Calculated properties

hydrogen incorporated interstitially at the coincidence phase boundary between (001)-oriented TiSi2 in the C54 structure and Ti-terminated, (111)-oriented TiN, one solute atom per 1.38 nm², matched at 7:19 surface cells, rotated by 4.2°, TiN strained by -3.1% and -3.6%, with a the shortest axis and c the longest by r2SCAN (remark: this method missed its lab check; an idealized interface, with no sites tried inside the TiN; may not be fully relaxed; the host has moments that may be an artifact; the interface was relaxed in a higher electronic state; the conductor would break within itself first) => change in Griffith work of interfacial separation per solute atom (Rice-Wang, negative if embrittling), solute on the TiN fracture surface -0.76 eV, solute effect on work of separation, ΔW_sep per unit area, solute on the TiN cleavage surface -0.09 J/m^2